Simulation summary

amorphous In-Ga oxide (In:Ga = 3:1), O atom (bonded to 3 In and 1 Ga; to 1 In and 2 Ga without the defect; 1.79 Å from the defect) at an O vacancy (charge +2; the missing O was bonded to 2 In and 1 Ga; nearest metals Ga at 2.3 Å, In at 2.5 Å, In at 2.5 Å, Ga at 2.6 Å and In at 2.9 Å) by LAK on r²SCAN geometries (remark: such values missed their lab check; a learned potential made the glass) => quadrupole coupling C_Q of ¹⁷O 3.00 MHz
alpha-Ga2O3 [R-3c, rhombohedral], oxygen monovacancy (V_O), neutral charge state by r²SCAN + T-matrix (remark: not checked against measurements; the change in the bonds probably reaches beyond the atoms calculated; a lower structure may have been missed; this charge state may not be the stable one) => lowest resonant phonon-scattering frequency (sharp or broad, from the scattering phase shifts) 1.5 THz
non-crystalline InGaZnO4 formed by cooling at 3 kelvin per picosecond, Zn atom (bonded to 5 O; to 4 O without the defect; 3.72 Å from the defect) at an O vacancy (charge +2; the missing O was bonded to 2 In and 1 Ga; nearest metals In at 2.0 Å, Ga at 2.1 Å, Ga at 2.5 Å, In at 2.7 Å and Ga at 3.3 Å) by DFT-r2SCAN (remark: such values missed their lab check; a learned potential made the glass) => quadrupole coupling C_Q of ⁶⁷Zn 15.0 MHz, field-gradient asymmetry η 0.81
first transition state in the aqueous cleavage of the Si-H bond of SiH2(CH3)-H (a cluster model of hydrogen-rich SiC or SiCO) by OH⁻, 3 further explicit waters, etchant at 1 mol/L, associative path; at this point: Si-O forms by B3LYP-D4/C-PCM => Si-H distance (bond to the leaving group) 1.486 Å, magnitude of the imaginary frequency 132 cm-1, Si-O distance (forming bond) 2.363 Å, angle between the forming bond and the bond to the leaving group 79 degrees
monoclinic ZrO2 [P21/c], Li on Zr's site, charge -2, spin 1/2, about C1 symmetry, nucleus: Zr with 7 O at 2.03 to 2.25 Å, 2.17 Å from the atom with the most spin by PBEsol on HSE06 geometries (remark: this charge is never the stable one) => net spin on the atom (in its Voronoi cell) -0.014 electrons
inward hopping of N at the Al termination of NiAl(100), N areal density 1.5 nm⁻², from the energetically preferred site in the top 2.15 Å to that 2.15–4.3 Å below the surface by BEEF-vdW + harmonic transition-state theory on rescaled rev-vdW-DF2 geometries and vibrations (remark: not checked against measurements; run without spin, though it may be magnetic) => log10 of the rate constant in s⁻¹ (200 °C) 2.5, log10 of the rate constant in s⁻¹ (300 °C) 4.3, log10 of the rate constant in s⁻¹ (400 °C) 5.6
amorphous multicomponent oxide with In, Ga and Zn cations in a mole ratio of 2:1:1, In atom (neighbours O at 2.12, 2.14, 2.15, 2.26 and 2.29 Å; H at 1.87 Å; nearest metal Zn at 2.86 Å; 1.87 Å from the defect) at an O vacancy holding one H (charge -1; as H on metal; the missing O was bonded to 3 In and 1 Zn; nearest metals In at 1.8 Å, In at 2.1 Å, Zn at 2.2 Å, In at 2.3 Å and Ga at 3.2 Å) by DFT-r2SCAN (remark: such values missed their lab check, which had only other elements; a learned potential made the glass; it may ionize in a larger cell; metals trap two of the electrons, and in HSE06 such forms are almost never as stable as charge +1) => quadrupole coupling C_Q of ¹¹⁵In 211 MHz, field-gradient asymmetry η 0.23
ordered Hf0.5Zr0.5O2 [Pc, monoclinic], N_i center, total magnetic moment 0 μB for q = +1 and 1 μB for q = 0 by HISS (remark: a lower electronic state was found; one vibration describes it poorly; the carrier changes its orbital on the way; such barriers missed their lab check, and real ones can be far lower) => Marcus capture barrier (electron capture at charge +1) 0.06 eV
amorphous GaZnO_x (Ga/Zn = 1/5), Ga atom (bonded to 4 O; 2.54 Å from the defect) at interstitial H (charge +1; as a hydroxyl; nearest metals Zn at 2.4 Å, Ga at 2.5 Å, Zn at 2.6 Å, Zn at 2.6 Å and Zn at 2.8 Å) by DFT-r2SCAN (remark: such values missed their lab check; a learned potential made the glass; includes a lasting rearrangement of the glass) => quadrupole coupling C_Q of ⁷¹Ga -14.9 MHz, field-gradient asymmetry η 0.84
α-cristobalite SiO2(101) surface with 4.9 single silanol groups per nm², band of the Si-O stretch of OH bonded to Si and Zr (one mode per cell) at the reacting site before the step Zr-O-H* + HfCl4 → Zr-O-HfCl3* + HCl (earlier: ZrCl4 binds at O-H and loses Cl as HCl, then H2O replaces the grafted group's Cl with OH, releasing HCl (three times)), slab model with a cell area of 1.6 nm² by rev-vdW-DF2 (remark: such values missed their lab check in r2SCAN+rVV10) => harmonic wavenumber 834 cm-1
H diffusion along the Σ5 (001) twist grain boundary in bcc Mo by RPBE (remark: the same calculation in r2SCAN missed its lab check) => activation energy including any defect formation (along [310]) 0.35 eV, activation energy including any defect formation (along [-130]) 0.35 eV, activation energy in the easiest direction minus the bulk's 0.19 eV, activation energy in the easiest direction minus the bulk's, plus the segregation energy -0.67 eV
amorphous Al2O3 with 7.2 F per nm², ligand transfer F* + Zn(C2H5)2 → C2H5* + ZnF(C2H5), which hands C2H5 to a top Al atom (originally bonded to 2 O and 2 F), 1.11 nm² cell by r²SCAN+rVV10 (remark: not checked against measurements; one patch of a glass that a learned potential made; the surface is metastable, as it has a lower form) => energy of the most strongly bound state found (relative to the separated reactants) -1.38 eV, reaction energy (from the most strongly bound state found to the separated products) 2.04 eV
transition state of the gas-phase protolysis Co(EtCp)2 + CH3OH → Co(CH3O)(EtCp) + EtCpH, quartet path; EtCpH: 1-ethylcyclopentadiene by ωB97X-D3(BJ) => magnitude of the imaginary frequency 1040 cm-1, total Hirshfeld charge on the first reactant's atoms 0.08 e, net spin population on the first reactant's atoms 2.90
amorphous In-Ga-Zn oxide (In:Ga:Zn = 5:1:3), O atom (bonded to 3 In and 1 Zn; 3.92 Å from the defect) at an O vacancy with one H 2.4 Å away (charge -1; as H on metal; the missing O was bonded to 2 In, 1 Ga and 1 Zn; the metals nearest to the vacant site are In at 1.5 Å, In at 1.8 Å, Zn at 2.6 Å, Ga at 2.9 Å and Zn at 3.7 Å) by LAK on r²SCAN geometries (remark: such values missed their lab check; a learned potential made the glass; it may ionize in a larger cell; metals trap two of the electrons, and in HSE06 such forms are almost never as stable as charge +1) => quadrupole coupling C_Q of ¹⁷O -1.73 MHz
Al2O3 layer on the (0001) surface of GaN, Ga atom (bonded to 4 N at 1.84 to 1.98 Å; 3.1 Å from the defect's centre; 4.2 Å into the GaN from the interface at the N face (000-1) of GaN) at a Ga vacancy (charge -3; 4.2 Å into the GaN from the interface at the N face (000-1) of GaN) in a stack by DFT-HSE06 (remark: one small model of the interface; the glass has partly ordered) => intrinsic-atomic-orbital (IAO) charge of Ga (ground state) 0.86 e
4H-SiC, Al_C center, 4H polytype, Al on the hexagonal C site and relaxed off it, resembling an interstitial next to a vacancy, q = +3, 2 unpaired electrons, carrier scattering excluded, 1e20 defects/cm³, averaged over directions by PBEsol (partly with r²SCAN force constants) + T-matrix and Boltzmann transport (remark: the same calculation in r2SCAN missed its lab check on dopants that give free carriers; the defect's scattering is probably a little low; leaves out scattering by the defect's spin or reorientation; from a small supercell, whose images affect the defect strongly) => lattice thermal conductivity at 300 K (free paths limited by boundaries to 20 nm) 20.2 W/(m K), lattice thermal conductivity at 300 K (free paths limited by boundaries to 100 nm) 36.3 W/(m K), lattice thermal conductivity at 300 K (free paths limited by boundaries to 1000 nm) 55.6 W/(m K)
hydroxylated w-ZnO(10-10), 3.0 OH_t + 3.0 OH_b + 3.0 H2O per nm², Zr atom (in C6H18N3Zr; bonded to 3 N, and to 2 O of the surface) of the adsorbed product of the step O-H* + Zr(NMe2)4 → O-Zr(NMe2)3* + HNMe2, areal coverage of 0.75 per square nanometer by HSE06 ΔSCF on r²SCAN+rVV10 geometries (remark: not checked against measurements; the product may have lower forms; less sure for a transition metal in a compound) => core-level Zr 3d5/2 binding-energy shift (relative to Zr bonded to 4 N in gaseous Zr(NMe2)4) -0.08 eV
dissociation of adsorbed CHCHCHCHCCH2C into adsorbed CHCCHCHCCH2C and H on Ir(100) by harmonic transition-state theory on r²SCAN+rVV10//rev-vdW-DF2 (remark: the same calculation in rev-vdW-DF2 missed its lab check on barriers) => log10 of the forward rate constant in s⁻¹ (200 °C) 11.3, log10 of the forward rate constant in s⁻¹ (300 °C) 11.6, log10 of the forward rate constant in s⁻¹ (400 °C) 11.8, log10 of the backward rate constant in s⁻¹ (300 °C, per site at unit coverages) 5.1
ZB GaAs, (V_As–Zn_Ga) defect complex, total magnetic moment 1 μB for q = -1 and 0 μB for q = -2 by DFT-r2SCAN (remark: one charge is never the lowest (negative U); such energies were too low in their lab check) => vertical photoionization energy (electron release from charge -2) 0.45 eV, vertical emission energy if radiative (hole capture at charge -2) 0.51 eV
amorphous In-Zn oxide (In:Zn = 1:1), O atom (bonded to 1 In and 3 Zn; to 1 In and 2 Zn without the defect; 3.19 Å from the defect) at interstitial H (charge +1; as a hydroxyl; nearest metals Zn at 2.5 Å, Zn at 2.6 Å, Zn at 2.6 Å, In at 2.6 Å and In at 2.8 Å) by LAK on r²SCAN geometries (remark: such values missed their lab check; a learned potential made the glass; the sign means little, as η is near 1) => quadrupole coupling C_Q of ¹⁷O -3.45 MHz
ligand exchange between Pt(CH3)2(CO)2 and SiH3N(CH3)2 to give Pt(N(CH3)2)(CH3)(CO)2 and SiH3CH3 in the gas phase by ωB97M-V//ωB97X-D3(BJ) => Eckart tunneling factor at the highest transition state (100 °C) 1.1, Eckart tunneling factor at the highest transition state (200 °C) 1, Eckart tunneling factor at the highest transition state (300 °C) 1, Eckart tunneling factor at the highest transition state (400 °C) 1
CaF2 [Fm-3m], Ag migration by the interstitial mechanism, path: the lowest for long-range travel, charge +1 by DFT-PBEsol (remark: depends on the cell's size; an unconfirmed saddle; not checked against measurements) => migration barrier 2.01 eV, migration volume (positive if pressure raises the barrier) 11.6 Å³, slope of the migration barrier with tensile biaxial strain in the (001) plane (minimum over orientations) -105 meV/%, slope of the migration barrier with tensile biaxial strain in the (001) plane (maximum over orientations) -60 meV/%, slope of the migration barrier with tensile strain under uniaxial stress along [110] (minimum over orientations) -108 meV/%, slope of the migration barrier with tensile strain under uniaxial stress along [110] (maximum over orientations) 77 meV/%
SiH(NMe2)3 adsorbed on bare hexagonal La2O3(0001), intact molecule, surface coverage 0.83 nm^-2 by r²SCAN+rVV10 => net Bader charge on the adsorbate 0.11 e, vacuum level shift on adsorption -0.08 eV
aminated monoclinic HfO2(001), with 3.8 bridging NH2 and 3.8 bridging OH per nm², then modified (added HF: 5.7 per nm²), recoil ejection of F from the surface, one trajectory with 8.616 eV imparted along the outward normal to F lying 2.32 Å below the uppermost atom and held to the surface by 1 F-Hf bond, 1.06 nm² surface cell at 0 K by r²SCAN molecular dynamics (remark: the fragment may still share charge with the slab where its flight was stopped) => kinetic energy of the F along the normal (at 47.23 fs) 4.11 eV, kinetic energy of the F along the normal (at 54.31 fs) 3.81 eV, kinetic energy of the F along the normal (at 63.16 fs) 3.47 eV, kinetic energy of the F along the normal (at 70.66 fs) 3.25 eV, kinetic energy of the F along the normal (at 79.66 fs) 3.02 eV